DFT results

At the ωB97X-D3(BJ) level, gaseous Hf(EtCp)(NMe2)⁺ (doublet, rearranged, cation of: (dimethylamido)(ethylcyclopentadienyl)hafnium) shows a d_min(Hf–C) of 2.363 Å and a r(Hf-N) of 1.974 Å.
According to r2SCAN+SOC + Boltzmann transport with a constant mean free path, NiPdGe (P4/nmm, no. 129) (r²SCAN geometry) (remark: not checked against measurements) has a Δρ_⊥/ρ_0 (orbital, averaged over three axes, Bλ = 100 T·nm) of 1.4 %, a Δρ_⊥/ρ_0 (orbital, averaged over three axes, Bλ = 1000 T·nm) of 51 %, a longitudinal orbital MR (three-axis average, field × mean free path = 100 T nm) of 0.93 % and a longitudinal orbital MR (three-axis average, field × mean free path = 1000 T nm) of 30 %.
At the transition-state theory on r2SCAN-D4//PBE0-D3(BJ) level, the gas-phase reaction Te(NHMe)2 → TeH(NHMe) + HN=CH2 (remark: not checked against measurements) shows a log10 k_uni (s⁻¹) in the high-pressure limit at 200 °C of -5.5, a log10 k_uni (s⁻¹) in the high-pressure limit at 300 °C of -2.2 and a log10 k_uni (s⁻¹) in the high-pressure limit at 400 °C of 0.1.
According to DD-r2SCAN, a Fe interstitial defect (Feᵢ) in 4H-SiC (total magnetization (μB): 2 for q = 0, 1 for q = -1) (remark: such barriers missed their lab check, and real ones can be far lower) has a Marcus barrier height for electron trapping at the defect with charge 0 of 0.04 eV.
According to B2GP-PLYP-D3(BJ)//ωB97X-D3(BJ), gaseous WHF (name: fluorohydridotungsten) (remark: not checked against measurements; a ground state's spin is unsure) has an adiabatic EA of 1.12 eV and an anion vertical detachment energy of 1.25 eV.
According to ωB97M-V/SMD//B3LYP-D4 with no outer waters, the aqueous conversion of [Cu(C3H4N2)(OH)(H2O)3]⁺ (square pyramidal, doublet, ligand bound by 1 ring N, protonated at ring N) to [Cu(C3H4N2)(OH)(H2O)2]⁺ (square planar, doublet, ligand bound by 1 ring N, protonated at ring N) (balanced by liquid water; ligand, in any protonation state: imidazole) (remark: not checked against measurements) has a standard free energy change ΔG° at 25 °C of 2.6 kJ mol⁻¹.
According to PBE0-D3(BJ) on r2SCAN+rVV10 geometries, the reaction Zr-O + H2O → Zr-OH + H-O of one molecule with one Zr-O bond in non-crystalline Zr₂Al₂O₇ (for cleavage of one 2.18 Å bond selected for a low transition-state energy, where the attacked Zr has 6 O neighbors and the departing O has 3 Zr neighbors, with angles of 104° and 133° to the bond at that O) (remark: not checked against measurements; a learned potential made the glass; other bonds change too; the search is unsure in glasses with a metal) has an initial-state energy (molecule next to the bond) referenced to the free gas and the bare glass of -0.03 eV.
According to PBEsol, the band of the Si-H stretch of SiH bonded to three Si (2 modes per cell) at the reacting site before the step SiH2Cl2(g) → SiHCl2* + H* (at two bonded surface atoms (bare Si and bare Si)) on otherwise H-terminated Si(110) (cell area 1.3 nm²) has an intensity-weighted band centre (harmonic) of 2073 1/cm.
At the DD-PBE0 on HSE06 geometries level, F on a lattice site (FC) in C (Fd3̄m, no. 227) (charge -2, spin 1/2, about Cs symmetry, nucleus: C with 4 C at 1.53 to 1.55 Å, 2.33 Å from the atom with the most spin, mean of 2 alike) shows an isotropic HFCC for ¹³C of 30.6 MHz, a b(¹³C) (where A∥ = a + 2b) of 3.01 MHz and a spin-up minus spin-down electron count in the atom's Voronoi cell of 0.026 electrons.
At the harmonic transition-state theory on rev-vdW-DF2 level, the reaction CH3CH2OH* → CH3CHOH* + H* on Mo(110) precovered with 10.7 F per nm² (1.12 nm² cell) (remark: this method missed its lab check on clean surfaces' barriers; the layer has a lower arrangement that the search missed; the barrier may be too high, as the path starts above the reactants' lowest state; the layer rearranges into a higher form than its reference, and a lower one may exist) shows a log10 of the forward rate coefficient in s⁻¹ at 200 °C of 1.1, a log10 of the forward rate coefficient in s⁻¹ at 300 °C of 3.1 and a log10 of the forward rate coefficient in s⁻¹ at 400 °C of 4.6.
According to RPBE, interfacial Cu in the Rh(111)/Si₃N₄(0001) coincidence interface (beta polymorph of Si₃N₄) (1 solute per 1.56 nm², 25:3 surface unit cell match, twist angle 30°, Si₃N₄ strain 2% and 2%) (remark: not checked against measurements; an idealized interface, with no sites tried inside the Si3N4) has a segregation energy at the preferred site with respect to the substitutional position in bulk Rh (negative = exothermic) of -0.50 eV.
According to a collision-limit estimate on ωB97M(2)//PBE0-D3(BJ), the gas-phase reaction [Sn(OMe)4]2 → 2 Sn(OMe)4 (remark: not checked against measurements) has a common logarithm of an upper bound on the high-pressure-limit rate constant in s⁻¹ at 200 °C of 4.1, a common logarithm of an upper bound on the high-pressure-limit rate constant in s⁻¹ at 300 °C of 6.9 and a common logarithm of an upper bound on the high-pressure-limit rate constant in s⁻¹ at 400 °C of 8.8.
At the one-shot HSE06 on r2SCAN+rVV10 orbitals and geometries level, a free-standing (-201) film of 6 cation layers cut from β (C2/m) Ga2O3 (indexed on a 12.2 × 3.0 × 5.8 Å cell, 2×1 cell, with 4 H2O taken up on each face per 45 Å² cell) (remark: not checked against measurements) shows an energy relative to the bulk β (C2/m) phase and free H2O at 0 K of -140.1 meV per cation.
At the r²SCAN level, CsCl-type YAg (r²SCAN geometry) shows an average carrier speed at the Fermi level of 6.61 ×10⁵ m/s.
According to transition-state theory on optB88-vdW//r2SCAN+rVV10, HfCl4 adsorbed on a full inhibitor layer of butylamine (bound by BuNH2 → C4H11N*; 1.7 per nm²), less one molecule per cell, on amorphous Si3N4 with 4.3 NH2 and 4.3 NH per nm² (1.16 nm² cell, gas at 10 Pa) (remark: not checked against measurements; one patch of a glass that a learned potential made; the slab has a lower form; with estimated vibrations) has a log10 θ_eq of the intact molecule at 250 °C, neglecting reactions of 0.0.
According to HSE06-D3//r2SCAN+rVV10, atomic Br adsorbed on hydroxylated α-Al2O3(0001), with 15.3 bridging OH per nm² (adsorbate density 0.73 nm^-2) (remark: not checked against measurements) has an electronic adsorption energy ΔE_ads, exothermic negative of -0.88 eV and an E_ads (vs. ½ Br₂) of 0.27 eV.
At the r2SCAN on HSE06 geometries level, the N-F pair (NO–FO) in m-HfO₂ (charge +1, spin 1/2, on the O site with 3 Hf at a mean 2.08 Å and the O site with 3 Hf at a mean 2.08 Å, about C1 symmetry, nucleus: O with 3 Hf at 2.03 to 2.15 Å, 2.72 Å from the atom with the most spin) (remark: this charge is never the stable one) shows a ¹⁷O quadrupole coupling constant of 0.89 MHz and a spin-up minus spin-down electron count in the atom's Voronoi cell of 0.049 electrons.
According to PBE0-D3(BJ) on r2SCAN+rVV10 geometries, one CO2 molecule in organosilicate glass (SiCOH) with CH2 as a quarter of its bridges (modelled as Si32C16O48H32) (remark: not checked against measurements; the glass is a bond-switching model) has a solution energy E_sol at the lowest-energy site (gas-phase reference, negative = bound, median over 5 simulation cells) of -0.40 eV.
According to PBE0-D4//rev-vdW-DF2, solid Ga2(C12H18N2O2)(Me)4 (C12H18N2O2 has SMILES CC([O-])=CC(C)=NCCN=C(C)C=C(C)[O-]) (molecular crystal, SG P1̄, 1 f.u./primitive cell, hypothetical structure modeled on the Al analog) (remark: the same calculation in rev-vdW-DF2 missed its lab check on differences between like compounds; melting and decomposition are ignored; this method overstates metal-organics' vapor pressures, on average over tenfold) has a vapour pressure at 25 °C expressed as log₁₀(p/Pa) of -5.1, a vapour pressure at 125 °C expressed as log₁₀(p/Pa) of 0.9, a vapour pressure at 175 °C expressed as log₁₀(p/Pa) of 2.9, a vapour pressure at 225 °C expressed as log₁₀(p/Pa) of 4.4 and an equilibrium sublimation temperature at p = 1 Torr of 428 K.
According to r2SCAN+rVV10, HNMe2 adsorbed on dried amorphous SiO2, with strained, exposed Si and 1.4 free OH per nm² (0.69 intact molecules per nm²) (remark: this method missed its lab check; one small patch, and a learned potential made the glass; the surface is metastable, as it has a lower form) has an electronic adsorption energy ΔE_ads, exothermic negative of -1.99 eV.
At the HSE06 on r2SCAN geometries level, a Ga atom (neighbours O at 1.84, 1.87 and 1.87 Å; H at 1.56 Å; nearest metal Zn at 3.14 Å; 1.56 Å from the defect) at an O vacancy holding one H (charge -1; as H on metal; the missing O was bonded to 1 In and 2 Ga; nearest metals Ga at 1.6 Å, In at 2.3 Å, Ga at 2.6 Å, Zn at 3.5 Å and Ga at 3.5 Å) in a-InGaZnO₄ (low density, 5.53 g/cc) (remark: such values missed their lab check; a learned potential made the glass; metals trap two of the electrons, and in HSE06 such forms are almost never as stable as charge +1; includes a lasting rearrangement of the glass) shows a ⁷¹Ga C_Q of -20.8 MHz and a η_Q of 0.65.
At the transition-state theory on r2SCAN+rVV10 level, the reaction Ru(EtCp)2 → Ru(EtCp)* + EtCp* (Ru(EtCp)2 = bis(ethylcyclopentadienyl)ruthenium) at a full inhibitor layer of butylamine (bound by BuNH2 → C4H10N* + ½ H2; 6.1 per nm²) on bare Cu(111) slab (surface cell area 1.48 nm², p = 10 Pa) (remark: not checked against measurements; a surface atom is drawn up, over an unknown barrier; from a constrained structure, not a true saddle; its electronic state is in doubt; with estimated vibrations) shows a lg(A/s⁻¹) for the forward reaction of the adsorbed reactant, T = 250 °C of 13.9 and a log10(k/s⁻¹) from the adsorbed state at 250 °C of -29.6.
According to r2SCAN with half a core hole, an O atom (of a hydroxyl; neighbours Ga at 1.89 Å (which has 4 O), Zn at 2.06 Å (4 O); H at 0.965 Å; 0.97 Å from the defect) at interstitial H (charge +1; as a hydroxyl; nearest metals Ga at 2.4 Å, Zn at 2.6 Å, Zn at 2.7 Å, Zn at 2.8 Å and Ga at 3.2 Å) in In-Ga-Zn oxide (amorphous, 1:3:6 metal atomic ratio) (remark: such values missed their lab check; a learned potential made the glass) has a ΔE_onset (O K-edge XAS, relative to the same atom without the defect) of 1.69 eV and an O K-edge XAS centroid shift vs. the same atom in the defect-free structure of 1.24 eV.
According to r2SCAN-D4//PBE0-D3(BJ), the gas-phase reaction [Pb(OH)2]2 → 2 Pb(OH)2 (remark: not checked against measurements) has an enthalpy of dissociation at 298 K of 168.3 kJ mol⁻¹.
According to harmonic transition-state theory on rev-vdW-DF2, the reaction SiH2CH3* → CH3* + SiH2* on Si-terminated tetragonal WSi2(112) (remark: this method missed its lab check on barriers) has a log10 of the forward rate coefficient in s⁻¹ at 200 °C of 2.8, a log10 of the forward rate coefficient in s⁻¹ at 300 °C of 4.4, a log10 of the forward rate coefficient in s⁻¹ at 400 °C of 5.4 and a log10 of the site-normalized backward rate constant in s⁻¹ at unit coverages, 300 °C of 1.0.
According to ωB97M-V/C-PCM//B3LYP-D4, the aqueous oxidation of the Si-Si bond of SiH(GeH3)2-SiH3 (a cluster model of SiGe) by HO2⁻ (3 further explicit waters, etchant at 1 mol/L, multistep oxidation) (remark: this method missed its lab check) has a Gibbs energy of activation at 25 °C taken as the largest increase from the reactants or any preceding minimum of 51.2 kJ mol⁻¹ and a log10(k_Eyring/s⁻¹) per bond at 25 °C with 1 mol/L etchant of 3.8.
According to rev-vdW-DF2//r2SCAN+rVV10, atomic O adsorbed on bare monoclinic ZrO₂(1̄11) (adsorbate density 0.75 nm^-2) (remark: not checked against measurements) has an electronic adsorption energy ΔE_ads, exothermic negative of -3.03 eV and an E_ads (vs. ½ O₂) of 0.05 eV.
At the r²SCAN level, an In atom (bonded to 6 O; 2.61 Å from the defect) at an O vacancy holding two H (charge +2; as one H on metal and a hydroxyl; the missing O was bonded to 1 In, 1 Ga and 2 Zn; nearest metals Zn at 1.7 Å, Ga at 2.0 Å, Zn at 2.1 Å, In at 3.0 Å and Ga at 3.4 Å) in In-Ga-Zn oxide (amorphous, 3:1:2 metal atomic ratio) (remark: such values missed their lab check, which had only other elements; a learned potential made the glass; includes a lasting rearrangement of the glass) shows a C_Q(¹¹⁵In) of 290 MHz and a η_Q of 0.60.
At the rev-vdW-DF2 level, C₂H₄ adsorbed on the N-terminated (101̄1) surface of ε-TaN shows a ZPE change on adsorption of 0.02 eV, a Bader net charge Q_ads of -0.76 e, an adsorbate-induced work function change, one adsorbate per 1.12 nm² of 0.00 eV and an upper end of the adsorbate's harmonic vibrational spectrum of 3043 1/cm.
According to PBEsol, the band of the symmetric Zn-F stretch of F bonded to two Zn (mixed with the skeletal bend at Zn bonded to two F and two O; 4 modes per cell) on fluorinated wurtzite ZnO(10-10), with 11.9 F per nm² (cell area 1.3 nm²) has an average length of the bonds undergoing the stretching vibration of 1.943 Å.
At the PBE0-D3(BJ)//ωB97X-D3(BJ) level, the gas-phase dissociative electron attachment e⁻ + SiF(OEt) → Si(OEt)⁻ + F (remark: not checked against measurements) shows a reaction threshold energy from thermochemistry at 0 K of 5.74 eV.
According to HSE06 on r2SCAN geometries, a Ga atom (bonded to 5 O; 2.04 Å from the defect) at an O vacancy (charge 0; the missing O was bonded to 1 In and 2 Ga; nearest metals Ga at 1.4 Å, Ga at 2.0 Å, In at 2.1 Å, Ga at 3.4 Å and Ga at 3.4 Å) in amorphous In-Ga-O with In:Ga = 1:2 (remark: such values missed their lab check; a learned potential made the glass) has a ⁷¹Ga C_Q of 25.8 MHz.